Computed values

formula	case	functional	remark	result
bare rutile TiO2(110)	C atom (in C2H3O2; bonded to 2 O and C) of reacted acetic acid (split into C2H3O2 (on Ti) and H (on O)), coverage 0.87 per nm²	r2SCAN ΔSCF on r2SCAN+rVV10 geometries	other products may be lower; less sure, as electrons probably drifted into a level that the hole pulls down	binding energy Eb of the carbon 1s level with respect to the vacuum level of the surface without adsorbates (calibrated to one measured line) 294.60 eV
Ge(100)-(2×1):H with H–Ge–Ge–H dimers	C atom (in C5H5Mg; bonded to H, 2 C and Mg; one of 5 alike) of the adsorbed product of the step Ge-H* + MgCp2 → Ge-Mg(C5H5)* + CpH, surface concentration Γ = 0.78 nm⁻²	PBEsol ΔSCF on r2SCAN+rVV10 geometries	its lab check passed, but had no case like this; the product may have lower forms	binding energy Eb of the carbon 1s level with respect to the vacuum level of the surface without adsorbates (calibrated to one measured line) 289.53 eV
α-cristobalite SiO2(101) with 4.9 Q³ silanols/nm²	C atom (in C4H10O2Sb; bonded to 2 H, O and C; C-O 1.43 Å, C-C 1.51 Å) of the adsorbed product of the step O-H* + Sb(OEt)3 → O-Sb(OEt)2* + EtOH, surface concentration Γ = 0.61 nm⁻²	PBEsol ΔSCF on r2SCAN+rVV10 geometries	its lab check passed, but had no case like this; the product may have lower forms; less sure, as electrons probably drifted into a level that the hole pulls down	binding energy Eb of the carbon 1s level with respect to the vacuum level of the surface without adsorbates (calibrated to one measured line) 291.55 eV
hydroxylated α-Al2O3(0001) (15.3 bridging OH/nm²)	C atom (bonded to 3 H and N; one of 2 alike) of intact adsorbed AlH3(NEtMe2), surface concentration Γ = 0.73 nm⁻²	HSE06 ΔSCF on r2SCAN+rVV10 geometries	its lab check passed, but had no case like this	binding energy Eb of the carbon 1s level with respect to the vacuum level of the surface without adsorbates (calibrated to one measured line) 290.77 eV
HfO2(001) (monoclinic, hydroxylated, bridging OH at 7.6 nm⁻²)	C atom (bonded to 3 H and C; one of 2 alike) of intact adsorbed iPrOH, surface concentration Γ = 0.95 nm⁻²	PBEsol ΔSCF on r2SCAN+rVV10 geometries	its lab check passed, but had no case like this	binding energy Eb of the carbon 1s level with respect to the vacuum level of the surface without adsorbates (calibrated to one measured line) 290.44 eV
0.5 ML O(3-fold hollow)/W(110)-(2×1)	C atom (in CH3O; bonded to 3 H and O) of the adsorbed product of the step MeOH → OMe* + H* (MeOH dissociates at a bond to H), surface concentration Γ = 0.88 nm⁻²	PBEsol ΔSCF on r2SCAN+rVV10 geometries	its lab check passed, but had no case like this; the product may have lower forms	EB(C 1s) (EF = 0, calibrated to one experimental line) 286.03 eV
β-Si3N4 (0001) with surface densities of 6.0 nm⁻² for OH and 6.0 nm⁻² for NH	C atom (in C11H24N3Zr; bonded to H, 2 C and Zr; one of 5 alike) of reacted ZrCp(NMe2)3 (turned into C11H24N3Zr (with H from the slab, on O)), surface concentration Γ = 0.67 nm⁻²	PBEsol ΔSCF on r2SCAN+rVV10 geometries	its lab check passed, but had no case like this; the surface is metastable, as it has a lower form; other products may be lower	binding energy Eb of the carbon 1s level with respect to the vacuum level of the surface without adsorbates (calibrated to one measured line) 289.85 eV
clean (100)-oriented TiN surface	C atom (in C4H10Al; bonded to 2 H, C and Al; one of 2 alike) of the adsorbed product of the step AlEt3 → AlEt2* + Et*, surface concentration Γ = 0.86 nm⁻²	PBEsol ΔSCF on r2SCAN+rVV10 geometries	its lab check passed, but had no case like this; the product may have lower forms	EB(C 1s) (EF = 0, calibrated to one experimental line) 284.39 eV
pristine β-Ga2O3(010)	C atom (in C4H10AlO; bonded to 3 H and C; 2.6 Å above the adsorbate-free surface's top heavy atom) of reacted AlMe2(OiPr) (split into C4H10AlO (on Ga and O) and CH3 (on Ga)), surface concentration Γ = 0.73 nm⁻²	PBEsol ΔSCF on r2SCAN+rVV10 geometries	its lab check passed, but had no case like this; the surface is metastable, as it has a lower form; other products may be lower	binding energy Eb of the carbon 1s level with respect to the vacuum level of the surface without adsorbates (calibrated to one measured line) 290.30 eV